Simulation summary

When an O atom (bonded to 1 In and 2 Ga; 3.16 Å from the defect) at an O vacancy holding one H (charge -1; as H on metal; the missing O was bonded to 3 In and 1 Ga; nearest metals In at 2.1 Å, In at 2.3 Å, Ga at 2.4 Å, In at 2.6 Å and Ga at 3.7 Å) in amorphous form of InGaZnO₄ is calculated with LAK on r2SCAN geometries (remark: such values missed their lab check; a learned potential made the glass; metals trap two of the electrons, and in HSE06 such forms are almost never as stable as charge +1), the NQCC C_Q for ¹⁷O is 5.11 MHz.